Calculations on the point defect Si_Ga (4-fold site) in Y2AgCu4Ga3 (space group C222, #21) (1 in 9) with DFT (LDA) (remark: doubtful: it includes the strain energy of another functional's geometry) yield a substitution energy E_sub of 0.0 eV.
Calculations on Te substituting for Mg in MgCN2 (space group R-3m) (1 in 8) with vdW-DF2 (remark: doubtful: it includes the strain energy of another functional's geometry) yield a substitution energy E_sub of 7.6 eV.
With WC, we obtain for the point defect P_N (site 2 of 2) in LiCaGaN2 (space group P2_1/c, #14) (1 in 16) (remark: doubtful: it includes the strain energy of another functional's geometry) a substitution energy E_sub of 1.9 eV.
Calculations on the point defect Ag_In in Zr3ZnIn2 (space group P4/mmm, #123) (1 in 18) with DFT-HSE06 yield a substitution energy E_sub of 0.8 eV.
With PET-OMAD-S (machine-learned potential), we obtain for the point defect Sn_Al in CuAlSSe (space group I2_12_12_1, #24) (1 in 8) a substitution energy E_sub of 2.2 eV.
Calculations on the point defect Cu_Pd (4-fold site) in Pd2Si (space group P31m, #157) (1 in 18) with DFT-HSE06 yield a substitution energy E_sub of 1.1 eV.
With PET-OMAD-S (machine-learned potential), we obtain for the point defect Cu_Pd in BaPdGa6 (space group P4/mmm, #123) (1 in 4) a substitution energy E_sub of 1.2 eV.
Calculations on the point defect C_N (next to 3 Al and 1 Sc) in ScGaAlN3 (space group P6_3mc, #186) (1 in 18) with SevenNet-0 (machine-learned potential) yield a substitution energy E_sub of 3.6 eV.
Calculations on the point defect La_Y in Y3Ni2AuIn3 (space group P31m, #157) (1 in 9) with DFT-r2SCAN yield a substitution energy E_sub of 0.2 eV.
With SevenNet-0+D3(BJ) (machine-learned potential), we obtain for Cl substituting for O (site 3 of 3) in Ba4AgAuO6 (space group Cmcm) (1 in 12) a substitution energy E_sub of 0.2 eV.
With DFT-HSE06, we obtain for the point defect Sn_Sb (4-fold site) in BaPdAgSb2 (space group Cmme, #67) (1 in 12) a substitution energy E_sub of 0.2 eV.
Calculations on the point defect Ag_Au in AuZnGe (space group F-43m, #216) (1 in 8) with DFT-HSE06 yield a substitution energy E_sub of 0.8 eV.
Calculations on the point defect Fe_Cu in La2Cu2O5 (space group Pbam, #55) (1 in 8) with DFT-PBEsol (remark: doubtful) yield a substitution energy E_sub of -1.2 eV.
With DFT-HSE06, we obtain for the point defect Ge_O (site 2 of 2) in ramsdellite TiO2 (space group Pnma, #62) (1 in 16) (remark: doubtful: it includes the strain energy of another functional's geometry) a substitution energy E_sub of 7.3 eV.
Calculations on Ag substituting for Pd in Pd2Sn4Sb (space group R-3m) (1 in 8) with optB88-vdW (remark: doubtful: it includes the strain energy of another functional's geometry) yield a substitution energy E_sub of 0.9 eV.
Calculations on the point defect Ti_Au in L12 AuCu3 (1 in 8) with DFT-HSE06 (remark: doubtful: it includes the strain energy of another functional's geometry) yield a substitution energy E_sub of 0.8 eV.
Calculations on the point defect Sb_Mo in MoAl5 (space group C2/c, #15) (1 in 6) with r²SCAN+SOC (remark: doubtful: it includes the strain energy of another functional's geometry) yield a substitution energy E_sub of 4.7 eV.
With r²SCAN+rVV10, we obtain for the point defect Cu_Fe in FeB4 (space group Pnnm, #58) (1 in 8) a substitution energy E_sub of 2.8 eV.
Calculations on the point defect Cd_Sb in stephanite (Ag5SbS4) (1 in 4) with PET-OMAD-S (machine-learned potential) yield a substitution energy E_sub of 0.4 eV.
Calculations on the point defect Ba_Ca in CaTiNbIr2 (space group I-4m2, #119) (1 in 5) with DFT-HSE06 yield a substitution energy E_sub of 1.1 eV.
With rev-vdW-DF2, we obtain for the point defect Pd_Si in B20 RuSi (1 in 16) (remark: doubtful: it includes the strain energy of another functional's geometry) a substitution energy E_sub of 2.7 eV.
Calculations on the point defect B_Al (site 1 of 3) in In3Ga2Al3As8 (space group Cm, #8) (1 in 9) with DFT-HSE06 (remark: doubtful: it includes the strain energy of another functional's geometry) yield a substitution energy E_sub of 2.1 eV.
Calculations on Nb substituting for Ta in TaSn3S7Se (space group P3m1) (1 in 4) with TM (remark: doubtful: it includes the strain energy of another functional's geometry) yield a substitution energy E_sub of -0.1 eV.
Calculations on Ti substituting for Ta in TaIr5Al4 (space group P4/mmm) (1 in 4) with r²SCAN+D3(BJ) (remark: doubtful) yield a substitution energy E_sub of -0.3 eV.